Calculated properties

the gas-phase dissociative ionization e⁻ + GaCl(OMe) → GaCl + OCH3⁺ (rearranged) + 2 e⁻; B2GP-PLYP-D3(BJ)//ωB97X-D3(BJ) (remark: not checked against measurements); thermodynamic threshold energy at 0 K: 8.70 eV
amorphous Al2O3 with 7.2×10¹⁴ OH/cm², tricarbonyl(cycloheptatriene)molybdenum adsorbed on a full inhibitor layer of (dimethylamino)trimethylsilane (bound by SiMe3(NMe2) + H* → SiC3H9* + C2H7N; 2.7 per nm²), 1.11 nm² supercell; transition-state theory on HSE06-D3(BJ)//r²SCAN+rVV10 (remark: not checked against measurements; one patch of a glass that a learned potential made; the slab has a lower form; with estimated vibrations); Arrhenius E_des for intact molecular desorption at 250 °C: 0.75 eV; log10 of the rate constant for non-dissociative desorption in s⁻¹ at 150 °C: 8.9; log10 of the rate constant for non-dissociative desorption in s⁻¹ at 250 °C: 10.7; log10 of the rate constant for non-dissociative desorption in s⁻¹ at 350 °C: 11.8
van der Waals stack of 3 MoS2 monolayers in AbA/BcB/AbA registry, stacking listed bottom to top, anions in uppercase, symmetric dual-gate doping, electronic temperature 300 K, fixed atomic positions, step = top minus bottom vacuum potential, both extrapolated to the midplane between the outermost atoms; r²SCAN+rVV10 (remark: this method missed its lab check); step in electrostatic potential with 3×10¹³ free holes per cm²: 0.0 mV; step in electrostatic potential with 1×10¹³ free holes per cm²: 0.0 mV; step in electrostatic potential with 0.3×10¹³ free holes per cm²: 0.0 mV; potential step ΔV at zero doping: 0.0 mV; potential step at an n-type carrier density of 0.3×10¹³ cm⁻²: 0.0 mV; potential step at an n-type carrier density of 1×10¹³ cm⁻²: 0.0 mV
H2* + Cl* → HCl* + H* on an Al-terminated Al3Ta(110) slab; optB88-vdW//rev-vdW-DF2 (remark: the same calculation in rev-vdW-DF2 missed its lab check; the top lies below the separated reactants or products); ΔE‡ from the separately adsorbed reactants: 1.50 eV